{"compound": "InGaZnO4 (amorphous, quench rate = 270 K/ps)", "system": "O atom (bonded to 2 In and 2 Zn; 3.70 Å from the defect) at interstitial H (charge +1; as a hydroxyl; nearest metals Ga at 2.5 Å, In at 2.7 Å, Zn at 3.0 Å, In at 3.2 Å and Ga at 3.6 Å)", "method": "LAK on r²SCAN geometries", "remark": "such values missed their lab check; a learned potential made the glass", "oxygen-17 quadrupolar coupling C_Q [MHz]": -1.39}